- monoclinic K$_{2}$NiGeO$_{4}$ in Pc: PBE+U enthalpy of formation -1.86 eV per atom
- tetragonal LiSbZr$_{2}$O$_{6}$ in P4/mmm: DFT-PBE enthalpy of formation -2.32 eV per atom
- trigonal VTaNbC$_{3}$ in P$\bar{3}$m1, 33% unlike-species pairs, P$\bar{3}$m1 ordering: DFT (r2SCAN) enthalpy of formation -0.64 eV per atom
- rhombohedral YAlO$_{3}$ in R32: AM05 enthalpy of formation -3.06 eV per atom [experiment: YAlO3 (perovskite, Pnma): formation enthalpy -1813.4 kJ/mol (298 K)]